| Formula | Functional | Static dielectric constant |
|---|---|---|
| beta-copper(I) tetrachloroaluminate | r²SCAN and r²SCAN+rVV10 | 4.4 |